compound, space group, system, theory, remark, result
C2 Mo2 N3 Ti3, R3m, at 12 gigapascals, r2SCAN, -, density of electronic states g(E) within roughly 0.2 eV on either side of the Fermi level 0.402 states/eV per atom
Co1 Cu6 Ni1, Cmmm, -, PBEsol, -, density of electronic states g(E) within roughly 0.2 eV on either side of the Fermi level 0.608 states/eV per atom; spin polarization near the Fermi level -30.16 %; largest local magnetic moment (spin contribution) 1.583 Bohr magnetons
Ga1 Mn2 Ta1, P4/mmm, -, PBEsol+SOC, -, density of electronic states g(E) within roughly 0.2 eV on either side of the Fermi level 0.644 states/eV per atom; largest local magnetic moment (spin contribution) 1.281 Bohr magnetons; highest atom-resolved orbital moment m_L in absolute value 0.036 Bohr magnetons
Hf2 Mn3 Mo1, R-3m, -, r2SCAN, doubtful, density of electronic states g(E) within roughly 0.2 eV on either side of the Fermi level 0.573 states/eV per atom; spin polarization near the Fermi level 1.67 %; Hill shear modulus 81.23 GPa; Young's modulus E in the Hill approximation 206.3 GPa; elastic stiffness c11 264.4 GPa; elastic stiffness c12 74.45 GPa
Co1 Cr1 Te1, Cmcm, at 4 gigapascals, HSE06+D3(BJ), -, V/N 15.8 Å^3/atom
Se7 Y2 Zr2, C2/m, -, optPBE-vdW, doubtful: it includes the strain energy of another functional's geometry, ΔH_f -1.46 eV/atom
Fe3 Ir1, P4/mmm, -, r2SCAN, -, longitudinal acoustic velocity (polycrystalline average) 5.514 km s⁻¹; transverse acoustic velocity v_T in polycrystalline form 2.976 km s⁻¹; Debye temperature Θ_D from the average sound velocity 423.4 K
Re1 S4 W1, P-6m2, -, r2SCAN+D3(BJ), -, density of electronic states g(E) within roughly 0.2 eV on either side of the Fermi level 0.568 states/eV per atom
Au4 Zn3 Zr2, C2/m, -, HSE06, -, V/N 17.7 Å^3/atom
VPSe, Immm, +0.75% biaxial strain in the (001) plane, PBEsol, -, density of electronic states g(E) within roughly 0.2 eV on either side of the Fermi level 0.801 states/eV per atom; spin polarization near the Fermi level 15.21 %; largest local magnetic moment (spin contribution) 0.290 Bohr magnetons; total energy per atom referenced to zero strain 1.415 meV per atom; average in-plane stress (tensile positive) 2.014 GPa
F2 H2 Sn1, C2/c, -, PET-MAD-S 1.6+D3(BJ) (machine-learned potential), doubtful: it relaxed to a cell whose proportions differ from the given one's by over 8%, ΔH_f -1.24 eV/atom
Ir1 Pd5 Si3, I-4m2, -, PET-OMat-S (machine-learned potential), -, lowest zone-centre optic mode frequency (negative when imaginary) 77.34 cm^-1